Calculated properties

formula  case  theory  WBI between W and the ligand's donor O  minimum Wiberg index of the W=O bonds  highest WBI among the W–oxo bonds  W–OH Wiberg bond index
aqueous [WO2(H3SiO4)2(OH)]⁻ ion  distorted trigonal bipyramidal, singlet, ligand bound by 2 O, protonated at O ×6; ligand, in any protonation state: silicate  ωB97M-V/SMD//B3LYP-D4 with no outer waters  0.60  1.55  1.62  0.74